formula; space group; functional; remark; mixing enthalpy with respect to I4mm BaSr3Sb2O and I4mm BaPb3Sb2O [meV/atom]
BaSr2PbSb2O; I4mm; HSE06; doubtful: the cell and its end members may not have kept one structure; -34.76
BaSrPb2Sb2O; Imm2; r²SCAN; doubtful: the cell and its end members may not have kept one structure; -38.79